Calculations on InGa2AlAs4 (Pmm2) (+2.4% biaxial strain in the (100) plane) with PBEsol yield a strain energy per atom of 11.59 meV atom⁻¹ and a mean biaxial stress (tension positive) of 3.133 GPa. Calculations on trigonal GeSi10C (P3m1) (under biaxial strain of -3% in the (0001) plane, other dimensions fixed) with AM05 yield a strain energy per atom of 24.96 meV atom⁻¹ and a mean biaxial stress (tension positive) of -7.615 GPa. With CHGNet 0.3.0 (machine-learned potential), we obtain for tetragonal Ag2Cs3Cl2Br3 (I4/mmm) (uniaxial strain ε = -1% along [110]) a strain energy per atom of 0.256 meV atom⁻¹ and a uniaxial stress (tension positive) of -0.208 GPa. Calculations on Mg2Hg4Se5S (Cm) (+1.5% biaxial strain in the (100) plane) with r²SCAN+D4 yield a strain energy per atom of 2.644 meV atom⁻¹ and a mean biaxial stress (tension positive) of 1.030 GPa.